We ran HSE06 hybrid DFT on Al1 As3 B3 N1 (space group Amm2) and found that its ΔEf is -0.23 eV per atom.

When a (110) surface slab of Au3 Hf2 (about 7 Å thick, with Ag for the outermost Au) is calculated with DFT (PBEsol), the mean NN distance is 2.813 Å, the height difference Δz between the highest and lowest atoms is 5.187 Å and the distance from a substituent to the closest unsubstituted atom of the slab is 2.901 Å.

We ran DFT (PBEsol) on the (100) surface of BaSr2Pd2 (space group Cmc21) (8.9 Å film) and found that its theoretical Eg is 0.00 eV.

When Re substituting for Se (site 2 of 2) in gamma-GaSe (space group R3m) (1 in 14) is calculated with r2SCAN meta-GGA, the net spin magnetic moment per cell is 3 μ_B.

We ran r2SCAN+D3(BJ)-ATM on a (101)-oriented surface of Ge1 Sb2 Ti5 (space group I4/mcm) (9.2 Å film) (remark: doubtful: it includes the strain energy of another functional's geometry) and found that its surface formation energy is 1.78 J m⁻².

When ZnAlSbTe (space group R3m) is calculated with WC (remark: doubtful: it includes the strain energy of another functional's geometry), the ΔEf is -0.27 eV per atom.

When Ag2 Ba1 Ga2 Mg2 (space group R-3m) is calculated with DFT-LDA, the near-Fermi-level density of states (DOS, window half-width ≈ 0.2 eV) is 0.561 states/eV per atom.

We ran DFT (PBEsol) on Fe substituting for Au (4-fold site) in Ni3Au3Te8 (space group R-3m) (1 in 6) and found that its near-Fermi-level density of states (DOS, window half-width ≈ 0.4 eV) is 0.642 states/eV per atom, its spin polarisation near the Fermi level is -1.67 %, its net spin magnetic moment per cell is 1.592 μ_B and its largest atomic spin magnetic moment is 2.016 μ_B.

We ran WC on a (110)-oriented surface of O4 Ti1 V1 (space group Pmma) (4.0 Å film) and found that its net magnetic moment μ is 0.08 Bohr magnetons per atom.

We ran r2SCAN meta-GGA on neutral V_K in As2 K1 Pb2 Rb1 (space group P3m1) (24-atom cell) and found that its average outward breathing displacement of the defect's nearest neighbours is -0.003 Å and its maximum displacement of a host atom from its unrelaxed position is 0.052 Å.

When Ca1 Ga6 Ni4 (space group P-6m2) is calculated with r2SCAN meta-GGA, the volume per atom is 14.7 Å³/atom.

We ran r2SCAN meta-GGA on a (010)-oriented surface of Al1 Zn1 Zr2 (space group Amm2) (6.7 Å film) and found that its mean NN distance is 2.675 Å, its distance between the top and bottom atomic planes of the slab is 4.857 Å and its shortest interatomic distance is 2.539 Å.